Computed values

Formula & Method & Remark & Log10 of the contact resistivity in Ω cm² \\
\hline
Si/amorphous Ti0.50Si0.50 interface (sample 19) with In in place of Si at site 4 of layer 2 (neighboring atoms: 1 Ti and 4 Si) & a tunnelling model on r²SCAN (our DFT code, unrelaxed) & - & -9.22 \\
Ga for Si in plane 3 (site 1, with 4 Si as neighbours) at a contact of amorphous Co0.50Si0.50 on Si, sample 3 & a tunnelling model on HSE06 with spin–orbit coupling & the film changed & -9.16 \\
Se-for-Ge substitution in the amorphous layer of the Ti0.50(Si,Ge)0.50/Si0.5Ge0.5 junction (wide sample 3, site 17, local environment: 5 Ti, 1 Ge, 3 Si) & a tunnelling model on r²SCAN (VASP, unrelaxed) & - & -9.00 \\
sample 11 of Si0.5Ge0.5 contacted by amorphous Ti0.50(Si,Ge)0.50 with the Si atom at site 1 of plane 1 (adjacent to 2 Ge and 2 Si) replaced by S & a tunnelling model on r²SCAN (VASP, relaxed) & - & -8.94 \\